Computed values

| Crystal | Space group | Functional | Formation energy per atom [eV per atom] |
|---|---|---|---|
| zirconium nitride (Zr2N) | P-3m1, #164 | DFT-r2SCAN | -1.34 |
| ZnAl2GeN4 | I-42m, #121 | DFT-r2SCAN | -0.97 |
| iron antimonide (Fe3Sb) | Pmmn, #59 | DFT-r2SCAN | 0.11 |
| Be6BC2 | Immm | DFT-r2SCAN | -0.13 |
| tin bismuth antimonide (SnBi3Sb6) | R3m, #160 | r2SCAN+rVV10 | 0.01 |
| Tl3Ti(AsO4)3 | P213, #198 | DFT-r2SCAN | -1.53 |
| aluminum tungsten oxide (AlWO4) | Pmn21, #31 | r2SCAN+U | -2.55 |
| ScAlCO | P-3m1, #164 | r2SCAN+rVV10 | -1.78 |
| Cd2SbAs | P21/c, #14 | r2SCAN+rVV10 | -0.10 |
| CsRu2P2 | I4/mmm | DFT-r2SCAN | -0.75 |
| C7H10BN3 | Cc | r2SCAN+D4 | 0.02 |
| RbKMoO4 | C2/m | r2SCAN+rVV10 | -2.29 |
| ZrNF | P21/c, #14 | DFT-r2SCAN | -2.84 |
| ruthenium niobium oxide (Ru4Nb10O7) | P4/mmm, #123 | DFT-r2SCAN | -1.52 |
| strontium copper oxide (SrCu2O4) | Ibam, #72 | r2SCAN+U | -1.43 |
| titanium vanadium carbide (TiVC2) | P63/mmc, #194 | DFT-r2SCAN | -0.71 |
| Li-Pd compound Li2Pd3 | R-3m, #166 | DFT-r2SCAN | -0.33 |
| gallium aluminum arsenide (Ga2AlAs3) | P3m1, #156 | HSEsol | -0.50 |
| cesium potassium oxide (CsK3O) | P-3m1, #164 | DFT-r2SCAN | -0.65 |
| lithium tin germanide (Li3SnGe2) | Cmmm, #65 | rev-vdW-DF2 | -0.30 |
| KNaCuAsO4 | I-4, #82 | r2SCAN+rVV10 | -1.55 |
| barium niobium vanadium oxide (BaNb3VO6) | Pmmm, #47 | DFT-r2SCAN | -2.65 |
| Ba3LaAgMn2O9 | P321, #150 | DFT-r2SCAN | -2.55 |
| In6MoO12 | R-3 | DFT-HSE06 | -1.65 |